DFT results

* SrPbCu₄O₆ [C2/m], -1.5% strain applied along the [100] axis: DFT-r2SCAN strain energy 2.044 meV atom⁻¹, σ_uniaxial (tensile > 0) -3.171 GPa